Calculated properties

PBE predicts that Ru3Ni (space group Pmmm) (+2% biaxial strain in the (001) plane) has a volume of 13.6 A^3/atom.